## ordered Ge₀.₃₇₅Si₀.₆₂₅ [No. 35], [010] axis strained uniaxially by -1.6%
MACE-MPA-0 (machine-learned potential) results
minimum optical phonon frequency ω_min at the Γ point (imaginary modes negative): 104.7 1/cm

## gamma-CuI [F-43m]
GFN1-xTB (tight binding) results
theoretical direct band gap: 2.678 eV
experiment: band gap = 3.0 eV (approximate)